DFT results

We ran r2SCAN+D3(BJ) on substitutional iridium on the titanium site (Ir_Ti) in TiS3 (#11) (site fraction 1/8) and found that its a-axis lattice constant is 4.916 angstrom, its unit-cell parameter b is 3.452 angstrom, its unit-cell edge length c is 8.940 angstrom, its mean distance between the dopant and its 8 nearest neighbours is 2.649 angstrom and its volumetric strain based on volume per atom is 2.633 %.

We ran DFT-PBEsol on substitutional silicon on the boron site (Si_B) in Al2BP2As (#119) (site fraction 1/5) and found that its a-axis lattice constant is 3.705 angstrom, its unit-cell edge length c is 16.09 angstrom, its mean distance between the dopant and its 4 nearest neighbours is 2.363 angstrom and its volumetric strain based on volume per atom is 2.477 %.